Calculations on Sr2Ni4InSn3 (P-4m2) with r2SCAN yield a mean Bader basin volume (Sr) of 18.7 Å³, a mean Bader basin volume (Ni) of 18.1 Å³, a mean Bader basin volume (In) of 22.5 Å³ and a mean Bader basin volume (Sn) of 25.2 Å³.